[DD-RSH-CAM] anatase titania (space group I4₁/amd), Ag dopant on a Ti site (remark: less sure for a partly filled d or f shell): transition level above valence band (-2/-3) = 3.08 eV, transition level below conduction band (-2/-3) = 1.58 eV
[HISS] alpha-aluminum oxide (space group R-3c), Ca dopant on an Al site, spin magnetic moments of 1 and 0 μB in charge states 0 and -1, respectively (remark: this method missed its lab check): transition level above valence band (0/-1) = 1.40 eV, transition level below conduction band (0/-1) = 8.05 eV